{"compound": "Ca3LaPd4", "space_group": "P4/mmm", "method": "PBEsol", "elastic constant C33 [GPa]": 87.99, "elastic constant C44 [GPa]": 23.26, "VRH Poisson's ratio": 0.321, "polycrystalline longitudinal elastic wave velocity vl [km s⁻¹]": 3.856, "transverse elastic wave velocity in the polycrystal [km s⁻¹]": 1.980, "Debye characteristic temperature from elastic data [K]": 236.9}
{"compound": "Ba3ZnP2O", "space_group": "P4/mmm", "method": "SevenNet-l3i5 (machine-learned potential)", "formation enthalpy [eV per atom]": -1.29}
{"compound": "Li2PtIn", "space_group": "F-43m", "method": "PET-OMat-S (machine-learned potential)", "bulk modulus [GPa]": 71}
{"compound": "KBaMo6S6", "space_group": "P-6", "method": "PET-OMAD-S (machine-learned potential)", "formation enthalpy [eV per atom]": -0.95}